copper [Fm-3m], Mo_Cu at the 1/2⟨110⟩ edge dislocation, b = 1/2⟨110⟩, ξ ∥ ⟨112⟩, (111) glide plane, defect repeated periodically every 8.7 Å along the line by PBEsol -> distance from Mo to its nearest atom (at the core) 2.51 Å, Löwdin charge of Mo (at the core) -0.49 e, distance of its best site from the core's centre 5.5 Å, excess Voronoi volume of its best site in the clean core 5.8 %
ruthenium metal [P6_3/mmc], substitutional Mo on the Ru site at a prismatic ⟨a⟩ edge dislocation, b = 1/3⟨11-20⟩, line direction [0001], slip plane (1-100), one defect per 8.5 Å of dislocation line by PBEsol -> distance from Mo to its nearest atom (in the bulk) 2.64 Å, Löwdin charge of Mo (in the bulk) 0.18 e
tungsten [Im-3m], molybdenum on the tungsten site at a pure edge dislocation with Burgers vector along ⟨100⟩, dislocation with b = ⟨100⟩ lying along ⟨011⟩ in the (011) slip plane, defect–image distance 8.9 Å along the line by PBEsol -> distance from Mo to its nearest atom (in the bulk) 2.73 Å, Löwdin charge of Mo (in the bulk) 0.15 e
added Mo atom in a-SiN:H (H content 20 at.%), charge state +2, ground-state site in each structural model, averaged over models by r2SCAN (remark: this method missed its lab check; the glass is a bond-switching model) -> distance from Mo to its nearest atom 1.80 Å
Al3Sc [Pm-3m], Mo on Al's site at the superlattice intrinsic stacking fault on (111), with a shift of 1/3[-1-12] by r2SCAN -> distance from Mo to its nearest atom (on the site nearest the fault plane) 2.752 Å, Bader charge of Mo (far from the fault) -1.28 e, distance from Mo to its nearest atom (far from the fault) 2.796 Å, relaxation volume (far from the fault) 2.2 Å³
extra Mo atom in PSG with P:Si = 1:8, charge state +3, ground-state site in each structural model, averaged over models by r2SCAN (remark: this method missed its lab check; the glass is a bond-switching model) -> distance from Mo to its nearest atom 1.98 Å
Ti [P63/mmc], Mo on Ti's site at the I2 stacking fault on (0001) by r2SCAN -> distance from Mo to its nearest atom (on the site nearest the fault plane) 2.856 Å, distance from Mo to its nearest atom (far from the fault) 2.724 Å, relaxation volume (far from the fault) -2.2 Å³
added Mo atom in a-SiBCN (8% H), charge state +2, ground-state site in each structural model, averaged over models by r2SCAN (remark: this method missed its lab check; the glass is a bond-switching model; charge or spin leaves the guest in some cells; the guest binds to a flaw of the glass in some cells) -> distance from Mo to its nearest atom 2.03 Å